DFT results

DD-r2SCAN run on wurtzite AlN (P63mc), Au on Al's site, net spin 2 μB at charge +2 and 3 μB at charge +1 (remark: such values missed their lab check) finished: relaxation energy (charge +2, from the geometry of charge +1) = 0.58 eV, Huang Rhys factor (charge +2, from the geometry of charge +1) = 24, effective phonon energy (charge +2, along the +2/+1 configuration coordinate) = 17 meV, relaxation energy (charge +1, from the geometry of charge +2) = 0.86 eV, Huang Rhys factor (charge +1, from the geometry of charge +2) = 31, effective phonon energy (charge +1, along the +2/+1 configuration coordinate) = 23 meV
r²SCAN run on La at the Σ7 (321)[-111] symmetric tilt grain boundary in bcc Mo, substituting on the most compressed Mo site, one solute atom per 0.93 nm² (remark: this method missed its lab check) finished: segregation energy from a substitutional site in bulk Mo (negative if bound) = -0.62 eV